rVV10 predicts that RbPbI₂Br [P4/mmm] has a hole mass (harmonic mean over directions) of 0.160 m_e.

GGA-PBEsol predicts that β-Si₃N₄ ((0001) biaxial strain, ε = -1%) has a hole mass (harmonic mean over directions) of 0.970 m_e, an energy relative to the unstrained cell of 3.757 meV/atom and a mean in-plane stress, positive in tension of -5.620 GPa.

SCAN predicts that AuAlAsCl [R3m] has a hole mass (harmonic mean over directions) of 0.367 m_e.

GGA-PBEsol predicts that ScInO₃ [P6₃/mmc] has a hole mass (harmonic mean over directions) of 1.401 m_e.

rev-vdW-DF2 predicts that SnGe₄STe₄ [R3m] ((112̄0) biaxial strain, ε = -1.5%) (remark: doubtful) has a hole mass (harmonic mean over directions) of 0.096 m_e.

GGA-PBE gives SnGeO₄ [P2₁/c] ((001) biaxial strain, ε = -0.5%) a hole mass (harmonic mean over directions) of 1.486 m_e, an energy relative to the unstrained cell of 0.652 meV/atom and a mean in-plane stress, positive in tension of -1.520 GPa.

GGA-PBE predicts that In₃Al₂P₄Sb [Cm] has a hole mass (harmonic mean over directions) of 0.323 m_e.

DFT-LDA predicts that WMo₃S₃Te₅ [Pm] (1 GPa) has a hole mass (harmonic mean over directions) of 2.003 m_e.

In experiments on unstrained GaP (sphalerite, F-43m), the hole mass is 0.67 m_e. r2SCAN+D4 gives wurtzite GaP [P63mc] (+1.6% uniaxial strain along [11-20]) a hole mass (harmonic mean over directions) of 0.282 m_e, an energy relative to the unstrained cell of 2.238 meV/atom and a uniaxial stress, positive in tension of 2.346 GPa.

GGA-PBEsol predicts that InGaAlP₃ [Imm2] ((001) biaxial strain, ε = +3%) has a hole mass (harmonic mean over directions) of 0.261 m_e, an energy relative to the unstrained cell of 13.11 meV/atom and a mean in-plane stress, positive in tension of 3.143 GPa.

PBE+D3(BJ) predicts that Ga₅P₃As₂ [Cm] has a hole mass (harmonic mean over directions) of 0.169 m_e.

r2SCAN meta-GGA predicts that NaLaSn₂O₆ [P4/mmm] (remark: doubtful) has a hole mass (harmonic mean over directions) of 1.846 m_e.

r2SCAN meta-GGA gives KLiNb₂O₆ [R3] (remark: doubtful) a hole mass (harmonic mean over directions) of 2.708 m_e.

GGA-PBEsol predicts that Al₂CS [R3m] ((0001) biaxial strain, ε = -1.2%) has a hole mass (harmonic mean over directions) of 0.502 m_e, an energy relative to the unstrained cell of 3.919 meV/atom and a mean in-plane stress, positive in tension of -3.453 GPa.

GGA-PBEsol predicts that KBiGe2O6 [I-42m] (on the lattice of KBiHf2O6) has a hole mass (harmonic mean over directions) of 1.509 m_e.

Measurements on unstrained SiC (alpha, wurtzite, P63mc) find a hole mass of 1 m_e (300 K). mBJ gives 15R-SiC ((0001) biaxial strain, ε_∥ = +1%, ε_⊥ = 0) a hole mass (harmonic mean over directions) of 0.610 m_e.

GGA-PBE gives SnPbHf₂O₆ [Amm2] ((010) biaxial strain, ε_∥ = +2%, ε_⊥ = 0) a hole mass (harmonic mean over directions) of 0.650 m_e.

rSCAN gives half-Heusler HfNiSi a hole mass (harmonic mean over directions) of 0.625 m_e.

DFT-LDA predicts that defect chalcopyrite CdIn₂Te₄ has a hole mass (harmonic mean over directions) of 0.150 m_e.

r2SCAN meta-GGA predicts that an ultrathin sheet of PtTe₂ (+2.25% uniaxial strain along the shortest lattice vector) has a hole mass (harmonic mean over directions) of 0.460 m_e, an energy relative to the unstrained cell of 4.509 meV/atom and a uniaxial stress, positive in tension of 1.521 N/m.

mBJ gives SnGeSeTe [Pmc2₁] a hole mass (harmonic mean over directions) of 0.356 m_e.

GGA-PBEsol predicts that LuIn₃O₆ [Cm] (remark: doubtful) has a hole mass (harmonic mean over directions) of 4.179 m_e.

GLLB-SC predicts that 1:2 ordered perovskite Ba₃MgNb₂O₉ (5 GPa) has a hole mass (harmonic mean over directions) of 1.492 m_e.

DFT-LDA predicts that InGa2Al3P6 [Pm] has a hole mass (harmonic mean over directions) of 0.301 m_e.